Simulation summary

formula & symmetry & method & result \\
\hline
Mg3FeO4 & Fmmm & r2SCAN+U & average atomic basin volume of magnesium from Bader analysis 4.5 Å3; average atomic basin volume of iron from Bader analysis 9.0 Å3; average atomic basin volume of oxygen from Bader analysis 13.5 Å3 \\
ScNiIr2B & P4/mmm & r²SCAN & average atomic basin volume of scandium from Bader analysis 9.7 Å3; average atomic basin volume of nickel from Bader analysis 11.9 Å3; average atomic basin volume of iridium from Bader analysis 19.2 Å3; average atomic basin volume of boron from Bader analysis 6.0 Å3 \\
As2 Ba1 Rh1 Ru1 & I$\bar{4}$m2, tetragonal & r²SCAN & average atomic basin volume of barium from Bader analysis 26.6 Å3; average atomic basin volume of ruthenium from Bader analysis 18.3 Å3; average atomic basin volume of rhodium from Bader analysis 18.4 Å3; average atomic basin volume of arsenic from Bader analysis 22.1 Å3 \\
Ce2YN3 & Immm & r²SCAN & average atomic basin volume of cerium from Bader analysis 17.8 Å3; average atomic basin volume of yttrium from Bader analysis 13.7 Å3; average atomic basin volume of nitrogen from Bader analysis 15.2 Å3 \\